Computed values

With r²SCAN, we obtain for ScGe (P21/m) a lattice parameter along the a axis of 4.020 Å, a lattice constant b of 3.767 Å, a cell parameter along the c axis of 5.431 Å, a ρ_calc of 5.111 g/cm3, a nearest-neighbor distance averaged over all atoms of 2.688 Å and a mean interatomic distance between germanium and its 2 nearest neighbouring atoms of 2.613 Å.